Task: estimate the r2SCAN+SOC result for AlB2-type magnesium diboride.
Answer: density of states within about 0.4 eV of the Fermi level 0.212 states/eV per atom

Task: estimate the r2SCAN meta-GGA result for Pd substituting for Nb in L12 NbRu3 (Pm-3m) (1 in 8).
Answer: density of states within about 0.4 eV of the Fermi level 1.054 states/eV per atom

Task: estimate the v2-sregTM result for the neutral point defect V_Ir in tetragonal GaIr2Sr2Si (P4mm, tetragonal) (supercell of 24 atoms).
Answer: density of states within about 0.4 eV of the Fermi level 0.522 states/eV per atom

Q: What does DFT (PBEsol) give for Ru3Ni (P-6m2)?
A: The density of states within about 0.4 eV of the Fermi level is 1.025 states/eV per atom.

Task: estimate the HSE06 hybrid DFT result for the point defect P_Bi in tetragonal BiZnPd5 (P4/mmm, tetragonal) (substituted fraction x = 1/4).
Answer: density of states within about 0.4 eV of the Fermi level 0.272 states/eV per atom

Task: estimate the HSE06 hybrid DFT result for tetragonal Fe4ScSi2 (P4_2/mnm, tetragonal).
Answer: density of states within about 0.4 eV of the Fermi level 0.398 states/eV per atom, spin polarisation near the Fermi level -17.38 % and largest spin moment on one atom 2.736 μB

Q: What does DFT (PBEsol) give for the point defect Mo_Hf in tetragonal HfScP2 (I4_1/amd, tetragonal) (substituted fraction x = 1/8)?
A: The density of states within about 0.4 eV of the Fermi level is 0.329 states/eV per atom.

Q: What does HSEsol give for the point defect Hg_Al in monoclinic Al2Ag5Au5 (C2/m, monoclinic) (substituted fraction x = 1/6)?
A: The density of states within about 0.4 eV of the Fermi level is 0.230 states/eV per atom.

Task: estimate the DFT (PBEsol) result for monoclinic Ga5Zn2Ti5 (C2/m, monoclinic).
Answer: density of states within about 0.4 eV of the Fermi level 0.612 states/eV per atom

Q: What does mBEEF give for Cr substituting for Nb (4-fold site) in Nb5Si3 (Fmmm) (1 in 20)?
A: The density of states within about 0.4 eV of the Fermi level is 0.392 states/eV per atom, the spin polarisation near the Fermi level is 7.98 %, the net spin moment of the cell is 1.911 μB and the largest spin moment on one atom is 2.564 μB.

Task: estimate the BEEF-vdW result for the point defect Li_Ga in rhombohedral GaZr2C (R3m, rhombohedral) (substituted fraction x = 1/7).
Answer: density of states within about 0.4 eV of the Fermi level 0.525 states/eV per atom

Task: estimate the HLE17 result for a neutral Al vacancy (site 3 of 3) in PtNi5Al6 (P4/mmm) (48-atom cell).
Answer: density of states within about 0.4 eV of the Fermi level 0.366 states/eV per atom

Task: estimate the DFT-LDA result for Hf3Co (Cmcm).
Answer: density of states within about 0.4 eV of the Fermi level 1.192 states/eV per atom

Q: What does r2SCAN+SOC give for the point defect Nb_Ti in tetragonal AgNi2Ti2 (P4/mbm, tetragonal) (substituted fraction x = 1/12)?
A: The density of states within about 0.4 eV of the Fermi level is 0.767 states/eV per atom.

Task: estimate the HSE06 hybrid DFT result for the neutral point defect Au_Ge (site 2 of 3) in tetragonal Au3MnLa2Ge4 (P-4m2, tetragonal) (supercell of 30 atoms).
Answer: density of states within about 0.4 eV of the Fermi level 0.264 states/eV per atom, spin polarisation near the Fermi level 9.16 %, net spin moment of the cell 12.93 μB and largest spin moment on one atom 4.318 μB

Q: What does HSE06 hybrid DFT give for orthorhombic Zr4C3O (Cmmm, orthorhombic)?
A: The density of states within about 0.4 eV of the Fermi level is 0.207 states/eV per atom.